Calculated properties

We ran PBEsol on Nb on Mo's site next to interstitial H in 2H-MoS2 (P63/mmc) (2H polytype, at the measured lattice, charge 0, Cs symmetry) (remark: the structure may be metastable in r2SCAN) and found that its bond length H-S (at the defect) is 1.384 Å.